Calculations on C2H2 adsorbed on bare Cu(111) (coverage 1.14 per nm², intact) with RPBE (remark: the same calculation in r2SCAN+rVV10 missed its lab check) yield a ΔE_ads (negative means binding) of -0.83 eV. With HSE06-D3//r²SCAN+rVV10, we obtain for SiMe3(NMe2) adsorbed on bare monoclinic HfO2(001) (adsorbed without dissociation, 0.95/nm²) (remark: not checked against measurements; the surface is metastable, as it has a lower form; a bond of the surface opens) a ΔE_ads (negative means binding) of -1.63 eV. Calculations on Al(C2H5)3/RuAl(100) (Al-terminated, Al precoverage 14.9 nm⁻²) (periodic surface cell of 1.07 square nanometres) with optB88-vdW//rev-vdW-DF2 (remark: the same calculation in rev-vdW-DF2 missed its lab check on clean surfaces; an adsorbed state may be short-lived; the layer is metastable) yield a binding energy to the surface (negative if bound) of -1.29 eV and an adsorption energy difference from the bare surface (positive if weaker) of 0.40 eV. With rev-vdW-DF2, we obtain for N2H4 on Rh(111) (remark: this method missed its lab check) a binding energy to the surface (negative if bound) of -1.56 eV and a formation energy relative to NH3(g) and H2(g) of 0.33 eV. Calculations on Al(acac)(CH3)2(ads) on Co(0001) (acac: acetylacetonate) with r²SCAN+rVV10//rev-vdW-DF2 (remark: the same calculation in rev-vdW-DF2 missed its lab check) yield a binding energy to the surface (negative if bound) of -1.51 eV and a ΔE_form (ref. Al(s), CH4(g), H2O(g), H2(g)) of 3.86 eV. With RPBE-D3//r²SCAN+rVV10, we obtain for SiF2 adsorbed on the clean, buckled-dimer Si(100)-p(2×2) surface (adsorbed without dissociation, 0.85/nm²) (remark: the same calculation in r2SCAN+rVV10 missed its lab check) a ΔE_ads (negative means binding) of -1.93 eV. Calculations on InCl3 on an initially clean TiO2(101) surface, anatase polymorph (adsorbed without dissociation, 0.86/nm²) with rev-vdW-DF2//r²SCAN+rVV10 (remark: not checked against measurements; counts from the monomer, though the vapour can be largely dimers) yield a ΔE_ads (negative means binding) of -1.84 eV. Calculations on SiHCl3 adsorbed at the fluorinated (10-10) face of wurtzite ZnO, 11.9 F per square nanometre (adsorbed without dissociation, 0.75/nm²) with rev-vdW-DF2//r²SCAN+rVV10 (remark: not checked against measurements; the surface is metastable, as it has a lower form; at best metastable, as a reacted form is lower in r2SCAN+rVV10) yield a ΔE_ads (negative means binding) of -0.37 eV.